three-coordinate oxygen vacancy neighboring tantalum and scandium in HfO2 at a relative chemical potential Δμ(O) of −2 eV by r²SCAN (Freysoldt) => thermodynamic trap depth for the first electron 1.71 eV, effective correlation energy U 0.243 eV, binding energy E_b 0.554 eV